Simulation summary

r²SCAN predicts that RaPdO2 (Cmcm) has a r²SCAN energy gap without spin-orbit interaction of 1.01 eV.